{"compound": "Ta3N4", "space_group": "I-43d", "method": "r²SCAN", "density [g/cm³]": 14.45, "energy above competing phases [meV/atom]": 484, "cohesive energy [eV/atom]": 6.97, "states at Fermi level [per eV per atom]": 0.78}
{"compound": "Mn7S2Cl10", "space_group": "P2/m", "method": "r²SCAN+U+rVV10", "density [g/cm³]": 3.20, "energy above competing phases [meV/atom]": 19}
{"compound": "Ni2LiKO4", "space_group": "C2/m", "method": "r²SCAN", "density [g/cm³]": 4.75, "energy above competing phases [meV/atom]": 64, "cohesive energy [eV/atom]": 4.27}
{"compound": "BiPd5Ac4", "space_group": "Immm", "method": "r²SCAN", "density [g/cm³]": 10.10, "energy above competing phases [meV/atom]": 58, "cohesive energy [eV/atom]": 4.57, "states at Fermi level [per eV per atom]": 0.56}
{"compound": "Os2Ta", "space_group": "Pnma", "method": "GGA-PBE", "density [g/cm³]": 19.94, "energy above competing phases [meV/atom]": 1, "cohesive energy [eV/atom]": 8.50, "states at Fermi level [per eV per atom]": 0.67}
{"compound": "Tl2PbMgTe4", "space_group": "I-42m", "method": "r²SCAN+rVV10", "density [g/cm³]": 7.29, "energy above competing phases [meV/atom]": 93, "cohesive energy [eV/atom]": 2.89}
{"compound": "FeCaNaF6", "space_group": "P312", "method": "r²SCAN+U", "density [g/cm³]": 3.28, "energy above competing phases [meV/atom]": 52}
{"compound": "AgKTe", "space_group": "I41/amd", "method": "GGA-PBE", "density [g/cm³]": 3.11, "energy above competing phases [meV/atom]": 81, "cohesive energy [eV/atom]": 2.52}
{"compound": "Cd3Ca2GeP2", "space_group": "P63/mmc", "method": "r²SCAN", "density [g/cm³]": 4.93, "cohesive energy [eV/atom]": 2.88, "states at Fermi level [per eV per atom]": 0.034}
{"compound": "Al4Be4Fe4Zr", "space_group": "I4/mmm", "method": "r²SCAN", "density [g/cm³]": 4.74, "energy above competing phases [meV/atom]": 125, "cohesive energy [eV/atom]": 4.36, "states at Fermi level [per eV per atom]": 0.36}
{"compound": "CaBeO2", "space_group": "P3121", "method": "r²SCAN", "density [g/cm³]": 3.21, "cohesive energy [eV/atom]": 5.96}
{"compound": "Li2MgSnS4", "space_group": "P21/c", "method": "r²SCAN", "density [g/cm³]": 2.57, "energy above competing phases [meV/atom]": 28, "cohesive energy [eV/atom]": 3.69}
{"compound": "ReTiCa2O6", "space_group": "P21/c", "method": "r²SCAN", "density [g/cm³]": 5.96}
{"compound": "TiYS3", "space_group": "Cmcm", "method": "r²SCAN", "density [g/cm³]": 3.99, "energy above competing phases [meV/atom]": 44, "cohesive energy [eV/atom]": 5.51}
{"compound": "Si2H6Te", "space_group": "Fmm2", "method": "r²SCAN+rVV10", "density [g/cm³]": 2.21, "cohesive energy [eV/atom]": 2.91}
{"compound": "Lu2PbF8", "space_group": "C2/m", "method": "r²SCAN", "density [g/cm³]": 8.27, "energy above competing phases [meV/atom]": 12, "cohesive energy [eV/atom]": 5.58}